Calculated properties

r²SCAN predicts that the Mg-Y-Sn compound Mg2Y3Sn (P-3m1, No. 164) (with the lattice vectors of Mg2Y3Al) has an avg. NN distance r_NN of 3.155 Å and a mean bond length between the Sn site and its 8 nearest neighbours of 3.220 Å.

r²SCAN gives Ba3CaIr2O8 (barium calcium iridium oxide) (P-3m1, No. 164) (with the lattice vectors of Ba3CaCo2O8) an avg. NN distance r_NN of 2.070 Å and a mean bond length between the Ir site and its 4 nearest neighbours of 1.914 Å.

HSE06 gives ScBiIn2O6 (P-6m2) (on the lattice of YBiIn2O6) an avg. NN distance r_NN of 2.172 Å and a mean bond length between the Sc site and its 6 nearest neighbours of 2.283 Å.

r²SCAN predicts that the Ba-Cu-Sn-Bi compound Ba2Cu4Sn3Bi (P-4m2, No. 115) (biaxially strained by +2% in the (100) plane, cell otherwise fixed) has an avg. NN distance r_NN of 2.890 Å, a shortest Ba–X distance (X in the first shell) of 3.530 Å and a longest center-to-vertex distance in the Ba coordination polyhedron of 3.938 Å.

HSE06 predicts that Li4SiGeS6 (Cm, No. 8) (biaxially strained by +3% in the (001) plane, cell otherwise fixed) has an avg. NN distance r_NN of 2.234 Å, a shortest S–X distance (X in the first shell) of 2.079 Å and a longest center-to-vertex distance in the S coordination polyhedron of 2.656 Å.

PBEsol predicts that the Fe-Pd-Zn compound FePd4Zn (P4/mmm, No. 123) (under +1.2% shear between [110] and [001]) (remark: not the ground state) has an avg. NN distance r_NN of 2.573 Å, a shortest Fe–X distance (X in the first shell) of 2.565 Å and a longest center-to-vertex distance in the Fe coordination polyhedron of 2.797 Å.

r²SCAN+D3(BJ) gives Al4Ge4Te3S (Pm, No. 6) (with the lattice vectors of Ga4Ge4Te3S) an avg. NN distance r_NN of 2.470 Å and a mean bond length between the Al site and its 4 nearest neighbours of 2.546 Å.

r²SCAN predicts that Ti5Cd2 (C2/m) (on the lattice of Ti5In2) has an avg. NN distance r_NN of 2.844 Å and a mean bond length between the Cd site and its 12 nearest neighbours of 2.968 Å.

HSE06 gives CsBrCl2 (P6_3/mmc, No. 194) (biaxially strained by +3% in the (0001) plane, cell otherwise fixed) an avg. NN distance r_NN of 2.702 Å, a shortest Br–X distance (X in the first shell) of 2.392 Å and a longest center-to-vertex distance in the Br coordination polyhedron of 2.392 Å.

r²SCAN gives the V-W compound V6W (R-3, No. 148) (with the lattice vectors of Ta6W) an avg. NN distance r_NN of 2.763 Å and a mean bond length between the V site and its 14 nearest neighbours of 3.045 Å.

r²SCAN+rVV10 gives VMo2Se4Te2 (P3m1, No. 156) (with the lattice vectors of NbMo2Se4Te2) an avg. NN distance r_NN of 2.597 Å and a mean bond length between the V site and its 6 nearest neighbours of 2.524 Å.

r²SCAN predicts that PdAuSn (F-43m) (on the lattice of AgAuSn) has an avg. NN distance r_NN of 2.793 Å and a mean bond length between the Pd site and its 4 nearest neighbours of 2.793 Å.

r²SCAN predicts that In4GaP4Bi (R3m) (-3% biaxial strain in the (0001) plane, other dimensions held) has an avg. NN distance r_NN of 2.493 Å, a shortest P–X distance (X in the first shell) of 2.344 Å and a longest center-to-vertex distance in the P coordination polyhedron of 2.536 Å.

HSE06 gives KFeAlH6 (potassium iron aluminum hydride) (P312, No. 149) (with the lattice vectors of KOsAlH6) an avg. NN distance r_NN of 1.757 Å and a mean bond length between the Fe site and its 6 nearest neighbours of 1.624 Å.

HSE06 predicts that stannite Cu2ZnSiTe4 (I-42m, No. 121) (biaxially strained by +3% in the (110) plane, cell otherwise fixed) has an avg. NN distance r_NN of 2.607 Å, a shortest Te–X distance (X in the first shell) of 2.570 Å and a longest center-to-vertex distance in the Te coordination polyhedron of 2.768 Å.

r²SCAN predicts that ScInN2 (P3m1) (-3.6% uniaxial strain along [0001], other dimensions held) has an avg. NN distance r_NN of 2.108 Å, a shortest N–X distance (X in the first shell) of 2.071 Å and a longest center-to-vertex distance in the N coordination polyhedron of 2.228 Å.